Simulation summary

When C16H12I2 (space group R-3m) is calculated with r²SCAN+rVV10, the closest C–H contact distance is 1.09 Å, the dNN(C–C) is 1.45 Å and the closest C–I contact distance is 2.17 Å.
We ran r²SCAN+rVV10 on YRhBi2 (space group I4/mmm) and found that its closest Rh–Bi contact distance is 2.75 Å, its closest Y–Rh contact distance is 3.12 Å and its dNN(Bi–Bi) is 3.21 Å.
We ran r2SCAN meta-GGA on intermetallic Y3GaSn2 (space group Pnma) and found that its closest Ga–Sn contact distance is 2.73 Å and its closest Y–Ga contact distance is 2.97 Å.
We ran r2SCAN meta-GGA on Li2MgPdO4 (space group P2/m) and found that its closest Pd–O contact distance is 2.02 Å, its closest Mg–O contact distance is 2.06 Å and its closest Li–O contact distance is 2.08 Å.
We ran r2SCAN meta-GGA on intermetallic YPdAl2 (space group Cmcm) and found that its closest Pd–Al contact distance is 2.56 Å and its closest Y–Pd contact distance is 2.89 Å.
When intermetallic FePd4Zn (space group P4/mmm) is calculated with r2SCAN meta-GGA, the closest Fe–Pd contact distance is 2.59 Å and the closest Pd–Zn contact distance is 2.59 Å.
We ran r²SCAN+rVV10 on C10H16ClN2S4Sb (space group P-1) and found that its closest H–C contact distance is 1.09 Å, its closest N–C contact distance is 1.31 Å, its closest C–S contact distance is 1.70 Å, its closest Sb–S contact distance is 2.49 Å and its closest H–Cl contact distance is 2.65 Å.
We ran r2SCAN meta-GGA on Sc4PdGa3 (space group Pmm2) and found that its dNN(Ga–Ga) is 2.65 Å, its closest Pd–Ga contact distance is 2.70 Å, its closest Sc–Pd contact distance is 2.78 Å and its closest Sc–Ga contact distance is 2.79 Å.
We ran r2SCAN meta-GGA on La5Pt2In4 (space group Pbam) and found that its closest La–Pt contact distance is 2.99 Å, its closest Pt–In contact distance is 3.00 Å and its closest La–In contact distance is 3.39 Å.
When Mn2RhN (space group R3m) is calculated with r2SCAN meta-GGA, the closest Mn–N contact distance is 2.03 Å and the closest Mn–Rh contact distance is 2.64 Å.
We ran r2SCAN meta-GGA on the barium silver zinc arsenide BaAgZnAs2 (space group I-4m2) and found that its closest Ag–As contact distance is 2.63 Å, its closest Zn–As contact distance is 2.63 Å and its closest Ba–As contact distance is 3.45 Å.
When the sodium manganese rhodium oxide Na2Mn2RhO6 (space group C2/m) is calculated with r²SCAN+U, the closest Mn–O contact distance is 1.92 Å, the closest Rh–O contact distance is 2.04 Å and the closest Na–O contact distance is 2.35 Å.
When the cesium sodium cadmium selenide CsNaCdSe2 (space group I-4m2) is calculated with r²SCAN+rVV10, the closest Cd–Se contact distance is 2.75 Å, the closest Na–Se contact distance is 2.75 Å and the closest Cs–Se contact distance is 3.83 Å.
When the strontium cerium plutonium nitride Sr4Ce3PuN8 (space group R-3m) is calculated with r2SCAN meta-GGA, the closest Pu–N contact distance is 2.41 Å, the closest Ce–N contact distance is 2.43 Å and the closest Sr–N contact distance is 2.72 Å.
When the lithium americium oxide Li2AmO3 (space group Cmmm) is calculated with r2SCAN meta-GGA, the closest Li–O contact distance is 1.90 Å and the closest Am–O contact distance is 2.21 Å.
We ran r2SCAN meta-GGA on intermetallic Ca2Cu3AgGa4 (space group P-4m2) and found that its closest Cu–Ga contact distance is 2.42 Å, its closest Ag–Ga contact distance is 2.56 Å and its closest Ca–Cu contact distance is 3.15 Å.